Computed values

When a vacancy on the oxygen sublattice next to a carbon-on-oxygen substitution in monoclinic ZrO2 (charge -1, spin 1/2, on the O site with 4 Zr at a mean 2.21 Å and the O site with 3 Zr at a mean 2.09 Å, about C1 symmetry, nucleus: Zr with 7 O at 2.06 to 2.28 Å, 3.39 Å from the atom with the most spin) is calculated with HSE (remark: not checked against measurements), the ⁹¹Zr quadrupole coupling constant C_Q is -24.7 MHz and the EFG asymmetry parameter η is 0.17.